La2STe2(010) surface (Cmc21, No. 36), film thickness 8.8 Å by N12-SX → VBM depth below vacuum 4.20 eV